Simulation summary

Compound, Symmetry, Method, Remark, Energy relative to the composition-weighted average of CaCu₅ and CaZn₅ in their P6/mmm forms [meV per atom]
orthorhombic Cu₂Zn₃Ca, "Cmmm, no. 65", LDA, doubtful: it includes the strain energy of another functional's geometry, -31.97